DFT results

[SevenNet-0 (machine-learned potential)] Nb2V2CrMoAl2 (Pm), 1 + 1 superlattice: shear modulus (VRH average) = 58.70 GPa, Hill-averaged Young's modulus = 158.8 GPa, maximum phonon frequency at Γ (simulation cell) = 325.9 cm^-1, Hill-averaged Poisson ratio = 0.352, v_L (polycrystal) = 6.202 km/s, isotropic aggregate V_S = 2.963 km/s
[SCAN] Ti2CrWMn2 (P4mm, No. 99), superlattice with a 1 + 1 repeat: V/N = 13.2 Å³ per atom
[r²SCAN] CoNi (P4/nmm): ΔH_f = -0.01 eV per atom
[rev-vdW-DF2] FeCl2, sheet, 2L, parallel orientation, Cl eclipsing Cl: calculated band gap = 0.00 eV
[PET-OMAD-S (machine-learned potential)] MgAl2Se4 (I-4): V/N = 24.9 Å³ per atom
[rev-vdW-DF2] HfTiBr6 (P-31m, No. 162): ΔH_f = -1.58 eV per atom
[PBEsol+DMFT] CoNiCuSn (Amm2), 1 + 1 superlattice: long-time d-shell moment in the paramagnet (maximum over sites) = 0.392 μ_B, maximum equal-time d-shell moment = 1.432 μ_B, mass enhancement factor = 1.595
[GGA-PBEsol] MoPt2Co (Cmcm, No. 63): ΔH_f = -0.21 eV per atom
[r²SCAN] GeSc2S2Te2 (Imm2, No. 44): length of lattice vector a = 5.488 Å, lattice parameter b = 5.746 Å, lattice parameter c = 11.18 Å, density = 4.541 g/cm3, mean nearest-neighbor separation = 2.578 Å, average distance d_avg from Sc to the 6 nearest atoms = 2.783 Å
[HSE] Si2Ge2N4SO (Cm, No. 8), superlattice with a 1 + 1 repeat: V/N = 13.7 Å³ per atom
[r²SCAN] La2PdPtGa2N2 (P21/m, No. 11), superlattice with a 2 + 2 repeat: average distance d_avg from Pt to the 8 nearest atoms = 2.645 Å, average distance d_avg from Pd to the 8 nearest atoms = 2.638 Å
[GGA-PBEsol] L12 VCo3: electronic density of states near the Fermi level (within about 0.4 eV) = 1.011 states/eV per atom
[r²SCAN+D3(BJ)] ZrWSe4 (Cm, No. 8): ΔH_f = -0.91 eV per atom
[GGA-PBEsol] IrSnPb (P4/nmm, No. 129), superlattice with a 1 + 1 repeat: electronic density of states near the Fermi level (within about 0.4 eV) = 0.431 states/eV per atom
[HSE] Cu2InGaO4 (R-3m, No. 166), superlattice with a 2 + 2 repeat: ΔH_f = -1.27 eV per atom
[HSE] Li2Lu2Pd2SiGe (R3m), 1 + 1 superlattice: V/N = 16.2 Å³ per atom